* TiNbGeSi3 (space group C2, monoclinic): GGA-PBEsol volume 14.5 Å³ per atom